PBEsol+DMFT run on orthorhombic tungsten molybdenum carbide (W3MoC4) (#38) finished: largest paramagnetic-state d-shell local moment at long times = 0.027 μB, instantaneous d-shell moment (maximum over sites) = 1.699 μB, quasiparticle mass renormalization = 1.015
AM05 run on CdZn4SSe4 (R3m) finished: formation energy per atom = -0.56 eV/atom
DFT (r2SCAN) run on cubic Hf-Nb-V compound HfNbV4 (#216) finished: lowest optical phonon frequency at Γ (imaginary shown as negative) = 110.0 cm-1
DFT (PBEsol) run on Rh3Ir (Pm-3m), -1.5% uniaxial strain along [001] finished: mean density of states in a window of roughly ±0.2 eV centred on EF = 1.221 states/eV per atom, avg. Fermi velocity vF = 5.222 10⁵ m/s, E_strain = 3.725 meV per atom, uniaxial stress (tension positive) = -5.827 GPa